Calculated properties

According to DFT-r2SCAN, Hf2Rh2Au in P4/mbm has a formation energy of -0.8 eV/atom.
According to PET-MAD-S 1.6 (machine-learned potential), CuClI in P$\bar{1}$ has a formation energy of -0.5 eV/atom.